{"formula": "W-Mo compound W5Mo", "sg": "Cmmm", "case": "(010) slab, film thickness 6.8 Å", "xc": "PBE", "electron work function [eV]": 4.85}
{"formula": "titanium molybdenum sulfide (TiMo3S8)", "sg": "P-6m2", "case": "neutral S interstitial, relative to the pure elements, supercell of 36 atoms", "xc": "PET-OMAD-S (machine-learned potential)", "remark": "doubtful: it includes the strain energy of another functional's geometry", "energy of formation [eV]": 1.79}
{"formula": "indium gallium nitride (InGa2N3)", "sg": "Cm", "case": "(010) slab, film thickness 10.0 Å", "xc": "PBE+D3(BJ)", "remark": "doubtful: it includes the strain energy of another functional's geometry", "surface energy [J/m²]": 1.77}
{"formula": "GePd2Si", "sg": "Pmc21", "xc": "PBEsol", "a [Å]": 3.476, "unit cell dimension b [Å]": 6.174, "lattice constant c [Å]": 5.660}